DFT results

Formula & Space group & Case & Theory & Result \\
\hline
ordered Sn0.5Si0.5O2 & No. 65 & +5.4% shear strain between [100] and [001] & rigid-ion Morse (force field) & energy difference ΔE with respect to the unstrained lattice 23.40 meV per atom; τ 13.75 GPa \\
Al3PAs2 & No. 119 & +3.6% uniaxial strain along [001], other dimensions held & SCAN & energy difference ΔE with respect to the unstrained lattice 10.81 meV per atom; uniaxial normal stress (compression negative) 4.338 GPa \\
rutile tungsten(IV) oxide & No. 136 & +2.4% biaxial strain in the (001) plane & PBE & energy difference ΔE with respect to the unstrained lattice 25.29 meV per atom; mean in-plane normal stress in the tension-positive convention 14.80 GPa \\
Ba2H3NO6 & No. 189 & +2.4% biaxial strain in the (0001) plane & WC & energy difference ΔE with respect to the unstrained lattice 4.723 meV per atom; mean in-plane normal stress in the tension-positive convention 2.402 GPa \\
LuScSi2O7 & No. 5 & +3% biaxial strain in the (001) plane & PBEsol & energy difference ΔE with respect to the unstrained lattice 14.42 meV per atom; mean in-plane normal stress in the tension-positive convention 6.521 GPa \\
Hg4MgSeTe4 & I-4 & -0.75% uniaxial strain along [110] & LDA & energy difference ΔE with respect to the unstrained lattice 0.155 meV per atom; uniaxial normal stress (compression negative) -0.208 GPa \\
Ti2SiGe & P21/m & +0.5% biaxial strain in the (001) plane & PET-OMat-S (machine-learned potential) & energy difference ΔE with respect to the unstrained lattice 0.540 meV per atom; mean in-plane normal stress in the tension-positive convention 1.121 GPa \\
3R-MoS2 & R3m & +0.8% uniaxial strain along [11-20] & PET-OMAD-S+D3(BJ) (machine-learned potential) & energy difference ΔE with respect to the unstrained lattice 0.661 meV per atom; uniaxial normal stress (compression negative) 1.708 GPa \\
TiSi6C7 & No. 160 & +1.5% biaxial strain in the (0001) plane & MACE-MPA-0 (machine-learned potential) & energy difference ΔE with respect to the unstrained lattice 7.445 meV per atom; mean in-plane normal stress in the tension-positive convention 7.114 GPa \\
VNbS4 & Cmmm & +1% biaxial strain in the (001) plane & MACE-MPA-0 (machine-learned potential) & energy difference ΔE with respect to the unstrained lattice 1.768 meV per atom; mean in-plane normal stress in the tension-positive convention 1.469 GPa \\
IrCo2 & No. 164 & +0.8% biaxial strain in the (0001) plane & SevenNet-l3i5 (machine-learned potential) & energy difference ΔE with respect to the unstrained lattice 2.992 meV per atom; mean in-plane normal stress in the tension-positive convention 4.647 GPa \\
t-hafnium(IV) oxide & - & +1% uniaxial strain along [001] & PBEsol & energy difference ΔE with respect to the unstrained lattice 0.922 meV per atom; uniaxial normal stress (compression negative) 3.078 GPa \\